Simulation summary

* orthorhombic Ni5Zn (Cmmm, orthorhombic): r2SCAN V_zz at the Zn nucleus -0.03 ×10²¹ V/m²
* hexagonal TaS2 (P6_3/mmc, hexagonal): r2SCAN+rVV10 μ_Ta 0.32 μ_B
* BaLa2Se4 (I-42d): r2SCAN+rVV10 stiffness coefficient c11 111 GPa, stiffness coefficient c12 34.7 GPa, stiffness coefficient c13 28.9 GPa, stiffness coefficient c33 118 GPa, stiffness coefficient c44 28.2 GPa, stiffness coefficient c66 22.8 GPa
* tetragonal Mg2AuGa8 (P4/mmm, tetragonal): r2SCAN bulk modulus B 62 GPa
* trigonal Sr2CaAg3 (P-3m1, trigonal): r2SCAN E_form -0.23 eV per atom
* ZrRu2 (P63/mmc): r2SCAN unscreened Drude plasma energy 2.96 eV, lowest unscreened intraband plasma energy over electric-field directions 2.67 eV, position of the lowest plasmon resonance 10.11 eV, −Re(ε)/Im(ε) at a wavelength of 633 nm 0.24, solar absorptivity of the opaque material 32 %, light transmittance τ_v of a 10 nm layer 11 %
* tetragonal ordered Hf1.5Zr0.5Rh (P4mm, tetragonal): r2SCAN imaginary part of the dielectric constant due to interband transitions at 0.5 eV 71, imaginary part of the dielectric constant due to interband transitions at 0.75 eV 44, imaginary part of the dielectric constant due to interband transitions at 1 eV 27, imaginary part of the dielectric constant due to interband transitions at 1.25 eV 21, imaginary part of the dielectric constant due to interband transitions at 1.5 eV 23, imaginary part of the dielectric constant due to interband transitions at 2 eV 25
* hexagonal ScNb6Sn6 (P6/mmm, hexagonal), Sn-119 Moessbauer spectrometry: r2SCAN mean isomer shift δ with respect to CaSnO3 or SnO2 1.80 mm/s
* TiMnNiGa (F-43m): r2SCAN highest spin moment in any atom-centred sphere 3.17 μ_B
* rhombohedral Rb3K3NiBr8 (R-3m, rhombohedral): r2SCAN+U+rVV10 absolute value of eQV_zz/h at the potassium nucleus 2.26 MHz, highest nuclear quadrupole resonance frequency of potassium 1.18 MHz, V_zz at the Ni nucleus -0.006 ×10²¹ V/m², EFG asymmetry parameter η at the Ni site 0.00, absolute value of eQV_zz/h at the nickel nucleus 0.022 MHz, highest nuclear quadrupole resonance frequency of nickel 0.011 MHz
* triclinic C2H5KN3O4PS (P-1, triclinic): r2SCAN+rVV10 stiffness coefficient c45 2.5 GPa, stiffness coefficient c46 0.6 GPa, stiffness coefficient c56 -2.1 GPa
* tetragonal Sr2Mg4Ag3Zn (P-4m2, tetragonal): r2SCAN C_abs/V of a small sphere in water (400–700 nm) 32 μm²/μm³, C_abs/V of a small sphere in water (700–1350 nm) 2.5 μm²/μm³
* Hf3PdN (Cmcm): r2SCAN intensity reflection coefficient at 450 nm 47 %, intensity reflection coefficient at 550 nm 52 %, intensity reflection coefficient at 633 nm 54 %, intensity reflection coefficient at 650 nm 54 %
* tetragonal Cu3CrS4 (I-42m, tetragonal): HSE06 calculated band gap E_g 0.00 eV
* monoclinic C12H6Li2O4 (P2_1/c, monoclinic): r2SCAN+rVV10 bulk modulus B 34 GPa
* ZnIn2Te3S (P1): r2SCAN+rVV10 stiffness coefficient c45 0.2 GPa, stiffness coefficient c46 0.3 GPa, stiffness coefficient c56 0.2 GPa
* tetragonal Ti2Mn2CoIrSi2 (P-4m2, tetragonal): r2SCAN cohesion energy calculated with SO coupling 5.13 eV per atom
* Ruddlesden-Popper SrGd2Al2O7: r2SCAN stiffness coefficient c11 318 GPa, stiffness coefficient c12 106 GPa, stiffness coefficient c13 139 GPa, stiffness coefficient c33 291 GPa, stiffness coefficient c44 133 GPa, stiffness coefficient c66 141 GPa
* cubic Rb4Pa3UO12 (Im-3m, cubic): r2SCAN shifted to the HSE06 gap long-wavelength index of refraction 1.93, ε_∞ 3.71, 589 nm refractive index 1.96, Abbe value 41, photon energy at which the direct absorption coefficient reaches 1 μm⁻¹ 6.00 eV, calculated onset energy in excess of the band gap E_g 1.98 eV
* trigonal K3MgPu2O9 (P-3m1, trigonal): r2SCAN hole eff. mass (ab plane) 4.9 m_0, effective mass of holes in the c direction 9.1 m_0
* YPdCuGe2 (I-4m2): r2SCAN imaginary part of the dielectric constant due to interband transitions at 3 eV 11, imaginary part of the dielectric constant due to interband transitions at 5 eV 8.6
* Yb(OH)3 (R-3): r2SCAN average Bader volume of Yb 12.5 Å³, average Bader volume of O 16.6 Å³, average Bader volume of H 1.8 Å³
* C6H11N2O4P (C2221): r2SCAN+rVV10 V_zz at the P nucleus 10.2 ×10²¹ V/m², EFG asymmetry parameter η at the P site 0.22, V_zz at the N nucleus -9.42 ×10²¹ V/m², EFG asymmetry parameter η at the N site 0.25, absolute value of eQV_zz/h at the nitrogen nucleus 4.66 MHz, highest nuclear quadrupole resonance frequency of nitrogen 3.79 MHz
* orthorhombic MgHfPt4Si2 (Amm2, orthorhombic): r2SCAN L* 73, a* 4, b* coordinate in CIELAB colour space 0.00, chroma in the CIE L*a*b* colour space 4